Calculated properties

1. initially bare anatase TiO2(001), after replacing 7.0 O per nm² by S, 1.28 nm² cell: r2SCAN+rVV10 (remark: the starting surface has a lower form) shift of the vacuum level from the unmodified surface, relative to the potential deep in the slab 1.40 eV
2. tetragonal SrTiO3(001) (TiO2 termination), clean at the outset, carrying 5.0 adsorbed HCl per nm², lateral cell area of 1.21 nm²: HSE06//r2SCAN+rVV10 (remark: a rebuilt layer, which a real surface needn't reach) shift of the vacuum level from the unmodified surface, relative to the potential deep in the slab 1.38 eV
3. 4H-SiC(11-20), clean before adsorbing 1.9 F nm⁻², lateral cell area of 1.07 nm²: HSE06//r2SCAN+rVV10 (remark: r2SCAN+rVV10 missed its lab check on level shifts) shift of the vacuum level from the unmodified surface, relative to the potential deep in the slab 0.28 eV
4. initially pristine α-Al2O3(1-102) after substitution of 2 Br for each of 1.6 O atoms per nm², lateral cell area of 1.22 nm²: HSE06//r2SCAN+rVV10 (remark: a rebuilt layer, which a real surface needn't reach) shift of the vacuum level from the unmodified surface, relative to the potential deep in the slab 0.83 eV